DFT results

clean TiN(100), reaction C12H28NSi* + H2 → SiMe2(nOct)(NMe2) + H* at a full inhibitor layer of (dimethylamino)dimethyl(octyl)silane (bound by SiMe2(nOct)(NMe2) → SiC12H28N* + ½ H2; 1.1 per nm²), 1.78 nm² surface unit cell; optB88-vdW//r²SCAN+rVV10 (remark: r2SCAN+rVV10 missed its lab check on layers' densities and losses; crowded by its periodic images; the reference surface relaxed to a lower form); activation barrier (from the adsorbed state): 0.71 eV; transition-state energy (relative to the separated reactants): 0.68 eV